Simulation summary

compound	symmetry	method	mean distance from Mo to its 14 nearest neighbours [Å]
Mo5WAl8	Amm2	r²SCAN	2.876